Computed values

According to r2SCAN on HSE06 geometries, a complex of the hydrogen interstitial and a lanthanum-for-hafnium substitution in HfSiO4 (hafnium(IV) silicate) in I4_1/amd (charge +2, spin 1, about C1 symmetry, nucleus: Hf with 8 O at 2.03 to 2.30 Å, 2.09 Å from the atom with the most spin) (remark: the defect's images may have set the spin's place) has a ∫(ρ↑ − ρ↓) dV over the atom's Voronoi cell of -0.011 electrons.
At the HSE06 hybrid DFT level, a complex of an yttrium-for-lanthanum substitution and a nitrogen-for-oxygen substitution in hexagonal lanthanum sesquioxide in P-3m1 (charge 0, spin 1/2, on the O site with 6 La at a mean 2.73 Å, about Cs symmetry, nucleus: Y with 6 O at 2.24 to 2.73 Å and 1 N at 2.69 Å, part of the defect, 2.69 Å from the atom with the most spin) shows a ∫(ρ↑ − ρ↓) dV over the atom's Voronoi cell of -0.002 electrons, a s-projected spin magnetization within the atom's PAW sphere of -0.001 electrons, a Np↑ − Np↓ in the atom's PAW sphere of -0.001 electrons, a d-orbital spin population in the atom's PAW sphere of -0.002 electrons and a f-projected spin magnetization within the atom's PAW sphere of 0.001 electrons.